DFT (r2SCAN) gives CaIr2In5 (space group Immm) an interband contribution to ε_2 at 0.5 eV of 56, an interband contribution to ε_2 at 0.75 eV of 44, an interband contribution to ε_2 at 1 eV of 33, an interband contribution to ε_2 at 1.25 eV of 29, an interband contribution to ε_2 at 1.5 eV of 21 and an interband contribution to ε_2 at 2 eV of 19.
DFT (r2SCAN) predicts that Mg2CuAu4In (space group R-3m) has an interband contribution to ε_2 at 0.5 eV of 88, an interband contribution to ε_2 at 0.75 eV of 54, an interband contribution to ε_2 at 1 eV of 25, an interband contribution to ε_2 at 1.25 eV of 19, an interband contribution to ε_2 at 1.5 eV of 17 and an interband contribution to ε_2 at 2 eV of 20.
DFT (r2SCAN) predicts that LaPt2Zn5 (space group Immm) has an interband contribution to ε_2 at 3 eV of 7.9 and an interband contribution to ε_2 at 5 eV of 5.7.
DFT (r2SCAN) predicts that Ta3W (space group R-3m) has an interband contribution to ε_2 at 3 eV of 17 and an interband contribution to ε_2 at 5 eV of 16.
DFT (r2SCAN) gives MgZn4Al (space group Immm) an interband contribution to ε_2 at 0.5 eV of 52, an interband contribution to ε_2 at 0.75 eV of 36, an interband contribution to ε_2 at 1 eV of 38, an interband contribution to ε_2 at 1.25 eV of 38, an interband contribution to ε_2 at 1.5 eV of 38 and an interband contribution to ε_2 at 2 eV of 27.
DFT (r2SCAN) gives Y2Ge (space group Cmcm) an interband contribution to ε_2 at 0.5 eV of 28, an interband contribution to ε_2 at 0.75 eV of 29, an interband contribution to ε_2 at 1 eV of 27, an interband contribution to ε_2 at 1.25 eV of 25, an interband contribution to ε_2 at 1.5 eV of 17 and an interband contribution to ε_2 at 2 eV of 18.
DFT (r2SCAN) predicts that Ca2Y2Zn3 (space group R-3m) has an interband contribution to ε_2 at 0.5 eV of 102, an interband contribution to ε_2 at 0.75 eV of 42, an interband contribution to ε_2 at 1 eV of 25, an interband contribution to ε_2 at 1.25 eV of 21, an interband contribution to ε_2 at 1.5 eV of 14 and an interband contribution to ε_2 at 2 eV of 9.1.
DFT (r2SCAN) gives PdAu2 (space group I4/mmm) an interband contribution to ε_2 at 3 eV of 9.6 and an interband contribution to ε_2 at 5 eV of 5.0.